Nd2CdGe2 (neodymium cadmium germanide) [P4/mbm] was studied in DFT-r2SCAN, where its R(450 nm) equals 54 %, its R(550 nm) equals 51 %, its R(633 nm) equals 50 % and its R(650 nm) equals 50 %.
Within DFT-r2SCAN, the Y-Au-Zn-Al compound YAu2ZnAl2 [P-3m1] is found to have a R(450 nm) of 50 %, a R(550 nm) of 53 %, a R(633 nm) of 62 % and a R(650 nm) of 63 %.
Within DFT-r2SCAN, Y2FeRh2Ir2B4 [Fmmm] is found to have a R(450 nm) of 45 %, a R(550 nm) of 53 %, a R(633 nm) of 56 % and a R(650 nm) of 56 %.
Within DFT-r2SCAN, La2Zn3Ga5 [Ibam] is found to have a R(450 nm) of 58 %, a R(550 nm) of 59 %, a R(633 nm) of 58 % and a R(650 nm) of 57 %.